Computed values

Q: What does DFT (r2SCAN) give for Nb2MoO6 (space group Pbcn)?
A: The cell volume per atom is 11 Å³/atom.

Q: What does hybrid DFT (HSE06) give for MnAg₂CO₂F₆ (space group C2/m, #12)?
A: The calculated VBM–CBM gap is 3.0 eV.

Task: estimate the G₀W₀@HSE06 with spin-orbit coupling result for SrAs₃ (space group C2/m, #12) (start: HSE06).
Answer: G0W0 class margin 0.10 eV, E_inv (G0W0, negative for inverted bands) -0.10 eV and lasting inversion energy E_inv at the G_0W_0 level -0.10 eV

Q: What does hybrid DFT (HSE06) give for CuAsTe (space group Pnma, #62)?
A: The E_f is -0.1 eV/atom.

Task: estimate the DFT (r2SCAN) result for a (010) slab of Nb₃Ca₅O₁₂ (space group P2₁/c, #14).
Answer: surface energy γ 1.1 J/m^2

Q: What does DFT (r2SCAN) give for Ga₂Cr (space group P4/mmm, #123)?
A: The maximum local moment m_max is 3.05 Bohr magnetons, the saturation magnetisation μ_0M_s is 0.00 T, the absolute DOS spin polarization at EF is 0.00 % and the energetic preference for ferromagnetism over the lowest-lying alternative ordering is -121.7 meV per magnetic atom.

Q: What does DFT (r2SCAN) give for Ta₃TiC (space group P2₁/m, #11)?
A: The cell volume per atom is 15 Å³/atom.

Q: What does r2SCAN+rVV10 give for In₂SiS₅ (space group C2, #5) (without spin polarization)?
A: The E_f is -0.7 eV/atom.

Task: estimate the r2SCAN+rVV10 result for TaRuHfO₇ (space group P2/c, #13).
Answer: maximum local moment m_max 1.10 Bohr magnetons and energetic preference for ferromagnetism over the lowest-lying alternative ordering -169 meV per magnetic atom

Task: estimate the r2SCAN+rVV10 result for CrPt₃CuS₅ (space group Imm2, #44).
Answer: cell volume per atom 18 Å³/atom

Q: What does DFT (r2SCAN) give for Cr₂VMgC₂ (space group P6₃/mmc, #194)?
A: The volumetric mass density is 4.90 g/cc, the energy relative to the most stable decomposition products is 36 meV/atom, the energy of cohesion is 4.93 eV/atom and the DOS at the Fermi level is 0.36 per eV per atom.

Task: estimate the DFT (r2SCAN) result for Mo₂MgN₄ (space group Pmma, #51) (remark: the magnetic order is undecided).
Answer: total magnetic moment per atom 0.1 μ_B/atom

Task: estimate the DFT (r2SCAN) result for Ti4Si (space group P4/nmm).
Answer: cell volume per atom 17 Å³/atom

Q: What does r2SCAN+rVV10 give for ZnLaSiSb (space group P4/nmm, #129)?
A: The calculated VBM–CBM gap is 0.0 eV.

Q: What does r2SCAN+rVV10 give for PbCa₂Te₃ (space group P4/nmm, #129)?
A: The cell volume per atom is 33 Å³/atom.

Q: What does DFT (r2SCAN) give for ZnGeO₂ (space group Pc, #7)?
A: The total magnetic moment per atom is 0.0 μ_B/atom.